MACE-MPA-0 (machine-learned potential) run on TiW2AgAl5 [Fmm2] finished: cell volume per atom = 15.5 Å³ per atom
Tersoff (force field) run on Si₃C (001) [Cmcm], t_film = 6.6 Å finished: surface formation energy = 1.35 J/m^2
PBEsol run on ScPdP [P31m], neutral P vacancy (next to 6 Pd and 3 Sc), 27-atom cell finished: average DOS within approximately ±0.4 eV of the Fermi level = 0.286 states/eV per atom
r²SCAN+rVV10 run on ZrWMo₂S₈ [P6̄m2], neutral S vacancy (site 4 of 4), supercell size: 36 atoms finished: average DOS within approximately ±0.4 eV of the Fermi level = 0.191 states/eV per atom